Calculations on C2H4 on clean Cu(111) (non-dissociative adsorption, θ = 1.14 nm⁻²) with rev-vdW-DF2 yield a length of the shortest adsorbate-to-surface C-Cu bond of 2.24 Å.